Simulation summary

HISS predicts that substitutional Ta in diamond cubic Si (net spin 0 μB at charge +1 and 1 μB at charge 0) (remark: such values missed their lab check) has a relaxation energy (charge 0, from the geometry of charge +1) of 0.71 eV.
HSE06 gives an interstitial F atom in monoclinic HfO2 (space group #14) (net spin 1 μB at charge 0 and 0 μB at charge -1, in a metastable form at charge 0) (remark: from an extrapolated curve; such values missed their lab check) a relaxation energy (charge 0, from the geometry of charge -1) of 1.39 eV and a Huang Rhys factor (charge 0, from the geometry of charge -1) of 42.
r²SCAN gives S on N's site in beta-Si3N4 (space group P63/m) (on the N site with 3 Si neighbours at a mean 1.74 Å, net spin 1 μB at charge -2 and 0 μB at charge -3, in a metastable form at charge -2) (remark: it has rearranged away from the named sites; one charge is never the lowest (negative U); a lower electronic state was found; such values missed their lab check) a relaxation energy (charge -2, from the geometry of charge -3) of 1.12 eV, a Huang Rhys factor (charge -2, from the geometry of charge -3) of 33, an effective phonon energy (charge -2, along the -2/-3 configuration coordinate) of 29 meV, a relaxation energy (charge -3, from the geometry of charge -2) of 1.32 eV, a Huang Rhys factor (charge -3, from the geometry of charge -2) of 42 and an effective phonon energy (charge -3, along the -2/-3 configuration coordinate) of 28 meV.
r²SCAN predicts that an interstitial H atom neighboring Li at the Ga position in α-GaN (net spin 1 μB at charge 0 and 0 μB at charge -1) (remark: from an extrapolated curve; such values missed their lab check) has a relaxation energy (charge 0, from the geometry of charge -1) of 0.19 eV and a Huang Rhys factor (charge 0, from the geometry of charge -1) of 3.2.
DD-r2SCAN gives Pd at the Si position in quartz (O2Si) (space group #154) (net spin 1 μB at charge -1 and 0 μB at charge -2, in a metastable form at charge -2) (remark: a lower electronic state was found; a lower state was found; such values missed their lab check) a relaxation energy (charge -1, from the geometry of charge -2) of 1.27 eV, a Huang Rhys factor (charge -1, from the geometry of charge -2) of 79, an effective phonon energy (charge -1, along the -1/-2 configuration coordinate) of 12 meV, a relaxation energy (charge -2, from the geometry of charge -1) of 1.43 eV, a Huang Rhys factor (charge -2, from the geometry of charge -1) of 56 and an effective phonon energy (charge -2, along the -1/-2 configuration coordinate) of 20 meV.
r²SCAN predicts that Cr at the Ga position in GaInO4Zn (space group #10) (with its cations ordered, net spin 2 μB at charge +1 and 3 μB at charge 0) (remark: such values missed their lab check) has a relaxation energy (charge +1, from the geometry of charge 0) of 1.12 eV, a Huang Rhys factor (charge +1, from the geometry of charge 0) of 31, an effective phonon energy (charge +1, along the +1/0 configuration coordinate) of 32 meV and an effective phonon energy (charge 0, along the +1/0 configuration coordinate) of 30 meV.
HSE06 gives a vacancy of Ga in beta-Ga2O3 (space group C2/m) (on the Ga site with 4 O neighbours at a mean 1.84 Å, net spin 1 μB at charge 0 and 2 μB at charge -1, in a metastable form at charge 0) (remark: one charge is never the lowest (negative U); may be a broken-symmetry spin state; such values missed their lab check) a relaxation energy (charge 0, from the geometry of charge -1) of 1.03 eV, a Huang Rhys factor (charge 0, from the geometry of charge -1) of 25, an effective phonon energy (charge 0, along the 0/-1 configuration coordinate) of 35 meV, a relaxation energy (charge -1, from the geometry of charge 0) of 1.48 eV, a Huang Rhys factor (charge -1, from the geometry of charge 0) of 35 and an effective phonon energy (charge -1, along the 0/-1 configuration coordinate) of 38 meV.
HISS predicts that Ta at the Si position in zincblende GeSi (an ordered alloy, net spin 0 μB at charge +1 and 1 μB at charge 0, in a metastable form at charge +1) (remark: such values missed their lab check) has a relaxation energy (charge +1, from the geometry of charge 0) of 0.04 eV, a Huang Rhys factor (charge +1, from the geometry of charge 0) of 1.7, an effective phonon energy (charge +1, along the +1/0 configuration coordinate) of 22 meV, a relaxation energy (charge 0, from the geometry of charge +1) of 0.04 eV, a Huang Rhys factor (charge 0, from the geometry of charge +1) of 1.7 and an effective phonon energy (charge 0, along the +1/0 configuration coordinate) of 22 meV.
HISS gives Be at the C position in 4H-CSi (space group #186) (on the quasi-cubic site of C, net spin 3 μB at charge +1 and 2 μB at charge 0) (remark: one charge is never the lowest (negative U); the same atoms are lower as another defect; the spin is unsure; such values missed their lab check) a relaxation energy (charge +1, from the geometry of charge 0) of 0.49 eV, a Huang Rhys factor (charge +1, from the geometry of charge 0) of 7.5, an effective phonon energy (charge +1, along the +1/0 configuration coordinate) of 59 meV, a relaxation energy (charge 0, from the geometry of charge +1) of 0.52 eV, a Huang Rhys factor (charge 0, from the geometry of charge +1) of 7.5 and an effective phonon energy (charge 0, along the +1/0 configuration coordinate) of 64 meV.
HSE06 predicts that substitutional Re in diamond-cubic Ge (space group #227) (net spin 1 μB at charge 0 and 0 μB at charge -1) (remark: such values missed their lab check) has a relaxation energy (charge 0, from the geometry of charge -1) of 0.05 eV, a Huang Rhys factor (charge 0, from the geometry of charge -1) of 2.4, an effective phonon energy (charge 0, along the 0/-1 configuration coordinate) of 20 meV, a relaxation energy (charge -1, from the geometry of charge 0) of 0.05 eV, a Huang Rhys factor (charge -1, from the geometry of charge 0) of 2.4 and an effective phonon energy (charge -1, along the 0/-1 configuration coordinate) of 21 meV.
HSE06 gives an interstitial Au atom in corundum (Al2O3) (net spin 1 μB at charge 0 and 0 μB at charge -1) (remark: one charge is never the lowest (negative U); such values missed their lab check) a relaxation energy (charge 0, from the geometry of charge -1) of 1.70 eV and a relaxation energy (charge -1, from the geometry of charge 0) of 1.46 eV.